Crystal & Symmetry & Theory & Volume V from ML-potential-only geometry optimization [Å3/atom] & Formation energy ΔE_f predicted by a machine-learned interatomic potential (MLIP) for its own relaxed structure [eV/atom] & Energy above the hull after geometry optimization with a machine-learning force field alone [meV atom⁻¹] \\
\hline
CaY₅As₄ & R3̄m & a learned potential, which relaxed it where DFT didn't & 27.80 & -1.356 & 65 \\
La₂NiCu₂Bi₄ & P4mm & the learned potential PET-OMATPES, at its own relaxed structure and not DFT's & 24.68 & -0.500 & 77 \\
Na2TlPb & I-42m & a learned potential, which relaxed it where DFT didn't & 28.98 & -0.073 & 119 \\
Hg₂MoO₅ & C2 & a learned potential, which relaxed it where DFT didn't & 15.36 & -1.130 & 136 \\
FeSi (iron monosilicide) & Pm3̄m & a learned potential, which relaxed it where DFT didn't & 10.31 & -0.363 & 27 \\
YZr₂N₃ & P6₃/mmc & a learned potential, which relaxed it where DFT didn't & 12.74 & -1.801 & 130 \\
K₂Nb₆HSe₆ & P3̄ & a learned potential, which relaxed it where DFT didn't & 22.20 & -0.814 & 123 \\
Ti2RhBe3 & R-3m & a learned potential, which relaxed it where DFT didn't & 11.94 & -0.365 & 84 \\
RbZn2F5 & Cmmm & the learned potential PET-MAD, at its own relaxed structure and not DFT's & 13.16 & -2.721 & 30 \\
TlZr₃BTe₃ & P6₃/m & a learned potential, which relaxed it where DFT didn't & 24.18 & -0.828 & 111 \\
Tc₂BeB₂ & P4/mbm & a learned potential, which relaxed it where DFT didn't & 9.34 & -0.502 & -106 \\
Tc₅CoRuGe & Pmm2 & a learned potential, which relaxed it where DFT didn't & 13.54 & -0.028 & 67 \\
IrBeSi & P4/nmm & a learned potential, which relaxed it where DFT didn't & 12.04 & -0.420 & 157 \\
TcP & P6̄m2 & a learned potential, which relaxed it where DFT didn't & 13.78 & -0.494 & 117 \\
La₂AlB₂N₃ & P2/m & a learned potential, which relaxed it where DFT didn't & 13.91 & -1.094 & 227 \\
CsRh₂Cd₄I₂ & P4/mmm & a learned potential, which relaxed it where DFT didn't & 27.48 & -0.504 & 135 \\
Zn₂Si₂P₂O₁₁ & C2 & a learned potential, which relaxed it where DFT didn't & 14.13 & -2.623 & 26 \\
YSc₂Be₂P₂ & R3̄m & a learned potential, which relaxed it where DFT didn't & 17.03 & -1.040 & 43 \\
RbK₂Te₃ & Cmcm & a learned potential, which relaxed it where DFT didn't & 42.22 & -0.964 & 21 \\
Na₃Sn & Pmm2 & a learned potential, which relaxed it where DFT didn't & 27.95 & -0.095 & 104 \\
Lu3Si3B2H & P-62m & a learned potential, which relaxed it where DFT didn't & 14.70 & -0.569 & 97 \\
LaNiPb₃ & I4mm & the learned potential PET-OMATPES, at its own relaxed structure and not DFT's & 26.61 & -0.340 & 112 \\
Na₂Sb₅ & P4/mbm & a learned potential, which relaxed it where DFT didn't & 26.00 & -0.122 & 108 \\
BaGa3Ge3Te2 & Amm2 & a learned potential, which relaxed it where DFT didn't & 27.35 & -0.462 & 109 \\
Tc₆CoGe & Amm2 & a learned potential, which relaxed it where DFT didn't & 13.69 & 0.001 & 71 \\
LuMg₂Ga₂ & I4/mmm & a learned potential, which relaxed it where DFT didn't & 20.67 & -0.303 & 73 \\
Sc₂OTe₂ & I4/mmm & a learned potential, which relaxed it where DFT didn't & 24.73 & -2.058 & 208 \\
MgPdZnGe & F4̄3m & a learned potential, which relaxed it where DFT didn't & 15.59 & -0.247 & 209 \\
K₂Zr₂P₂O & I4/mmm & a learned potential, which relaxed it where DFT didn't & 22.12 & -1.440 & 132 \\
ZnBeTh₂N₄ & Cm & the learned potential PET-MAD, at its own relaxed structure and not DFT's & 15.07 & -1.355 & 25 \\
CaReH8 & I4mm & a learned potential, which relaxed it where DFT didn't & 8.81 & -0.090 & 115 \\
LiY₄Ir₂I₂ & R3̄m & a learned potential, which relaxed it where DFT didn't & 27.09 & -0.932 & 108 \\